formula & system & method & height above the adsorbate-free surface's top heavy atom [Å] \\
\hline
pristine copper (111) substrate & N atom (bonded to 2 C and Ge; N-C 1.47 to 1.48 Å, N-Ge 1.89 Å) of intact adsorbed Ge(NMe2)4, 1.14 nm⁻² coverage & r2SCAN+rVV10 & 2.6 \\